DFT results

an N vacancy in a stack of monoclinic HfO2(010) between TiN(001) electrodes with 7.5 more O per nm², 4.4 Å inside the electrode from interface 1, at a site bonded to 6 Ti, 9.4×10¹³ per cm² by r2SCAN (remark: one site in one model; not checked against measurements) => defect formation energy at the electrode Fermi level, referenced to N2 molecules 3.08 eV